Simulation summary

| formula | space group | method | calculated minimum direct band gap [eV] |
|---|---|---|---|
| F7IrY | P21/c | hybrid DFT (HSE06) | 2.26 |